Ge3PbSSe3 (Cm, no. 8) / PBEsol / volume: 22.9 Å3/atom